Rb2Sb2Te5Zn (space group P21/m, no. 11) was studied in HSEsol (remark: the crystal is unstable), where its energy released on O2 uptake equals 4.43 eV per molecule.
Within r²SCAN, Ba2Rh5B4 (barium rhodium boride) (space group Fmmm, no. 69) is found to have a crystal density of 8.35 g/cc, an energy relative to the most stable decomposition products of 6 meV atom⁻¹, a cohesion energy of 5.63 eV atom⁻¹ and a D(EF) of 0.44 per eV per atom.
Ni3ScF15 (nickel scandium fluoride) (space group P63/mcm, no. 193) was studied in r²SCAN, where its V/N equals 18.6 A^3/atom.
Within r2SCAN+rVV10, MoNi2ZnP3 (molybdenum nickel zinc phosphide) (space group R3m, no. 160) is found to have a magnetization M of 0.00 Bohr magnetons per atom.
Within r²SCAN, the (01-15) surface of Lu2CoRu3 (space group R-3m) is found to have a surface energy σ of 2.17 J/m^2.
Within r2SCAN+U, FeLaO6SrTc (space group P4/mmm, no. 123) is found to have a V/N of 12.4 A^3/atom.
Within HSE, W4S9 (tungsten sulfide) (space group R3m, no. 160) is found to have a theoretical band gap of 2.04 eV.
FeMo3S8 (iron molybdenum sulfide) (space group Pm, no. 6) (double counting: fixed, bands: r2scan, kelvin: 600) was studied in r2SCAN+DMFT at 600 K with a fixed double counting, where its smaller of the magnetic-ion shares of the valence and conduction band edge states in DMFT, taken as 0 when no gap exists or a wide band sets it equals 0.00 %.